DFT results

Calculations on the (0 0 1) facet of Sr3MgIn (Cmcm) (5.8 Å film) with r2SCAN yield an E_surf of 0.49 J/m².
Calculations on the (0 0 1) facet of Mg4In4Sn (I4/mmm) (8.8 Å film) with HSE06 yield a theoretical band gap of 0.00 eV.